orthorhombic Ca3MgSn2 (space group Ibam, No. 72), calculated at 300 K / DFT-r2SCAN / frequency below which heat is carried (50%) 42 cm-1 / frequency below which heat is carried (90%) 178 cm-1
Ba3NbAs3O (space group Pnma), at 600 K / r2SCAN+rVV10 / frequency below which heat is carried (50%) 33 cm-1 / frequency below which heat is carried (90%) 76 cm-1
orthorhombic Al2GeO5 (space group Cmcm, No. 63), calculated at 300 K / DFT-r2SCAN / frequency below which heat is carried (50%) 86 cm-1 / frequency below which heat is carried (90%) 316 cm-1
monoclinic La2CoTiO6 (space group P21/c, No. 14), calculated at 300 K / r2SCAN+U / frequency below which heat is carried (50%) 53 cm-1 / frequency below which heat is carried (90%) 175 cm-1
orthorhombic Gd2CuO4 (space group Cmce, No. 64), calculated at 300 K / DFT-r2SCAN / frequency below which heat is carried (50%) 61 cm-1 / frequency below which heat is carried (90%) 375 cm-1
orthorhombic LaScS3 (space group Pnma, No. 62), calculated at 600 K / DFT-r2SCAN / frequency below which heat is carried (50%) 47 cm-1 / frequency below which heat is carried (90%) 225 cm-1
rhombohedral CdGaPS (space group R3m, No. 160), calculated at 300 K / DFT-r2SCAN / frequency below which heat is carried (50%) 48 cm-1 / frequency below which heat is carried (90%) 111 cm-1
Ba2InGaSe5 (space group Cmc21), at 300 K / r2SCAN+rVV10 / frequency below which heat is carried (50%) 35 cm-1 / frequency below which heat is carried (90%) 110 cm-1
orthorhombic Sc3BO6 (space group Cmc21, No. 36), calculated at 600 K / DFT-r2SCAN / frequency below which heat is carried (50%) 95 cm-1 / frequency below which heat is carried (90%) 399 cm-1
monoclinic FeNbS5 (space group P21/m, No. 11), calculated at 600 K / r2SCAN+rVV10 / frequency below which heat is carried (50%) 54 cm-1 / frequency below which heat is carried (90%) 169 cm-1
triclinic Mn2WSe4 (space group P1, No. 1), calculated at 600 K / DFT-r2SCAN / frequency below which heat is carried (50%) 29 cm-1 / frequency below which heat is carried (90%) 56 cm-1
tetragonal LaCdSbO (space group P4/nmm, No. 129), calculated at 300 K / DFT-r2SCAN / frequency below which heat is carried (50%) 35 cm-1 / frequency below which heat is carried (90%) 270 cm-1